Simulation summary

| Compound | Space group | Theory | Hole effective mass in the ab plane [m_0] | m_h* (∥ c) [m_0] |
|---|---|---|---|---|
| rhombohedral SrHf4(PO4)6 | No. 148 | r²SCAN | 24 | 17 |